compound  space group  system  theory  remark  result
AgCuGa2O4  P-6m2  O vacancy, site 2g at 0 0 0.18, in the growth that favours it most  r²SCAN with HSE06 band edges  further charges may be stable  formation energy at the VBM for charge state 0 2.79 eV
beta-SrCN2  R-3m  N_i center  DD-RSH-CAM  -  trap level E_t − E_v (0/+1) 2.11 eV; trap depth E_c − E_t (0/+1) 3.86 eV; trap level E_t − E_v (−1/0) 3.40 eV; trap depth E_c − E_t (−1/0) 2.58 eV; trap level E_t − E_v (−2/−1) 4.88 eV; trap depth E_c − E_t (−2/−1) 1.10 eV
α-Al2O3  R-3c  B_O center  DFT-HSE06  further charges may be stable  trap level E_t − E_v (+2/+3) 3.50 eV; trap depth E_c − E_t (+2/+3) 4.59 eV; trap level E_t − E_v (+1/+2) 4.28 eV; trap depth E_c − E_t (+1/+2) 3.82 eV; trap level E_t − E_v (0/+1) 4.79 eV; trap depth E_c − E_t (0/+1) 3.30 eV
BaBi2O4  C2/m  (100) surface, Bi termination above O  r²SCAN+rVV10  -  calculated E_gap at the surface 3.05 eV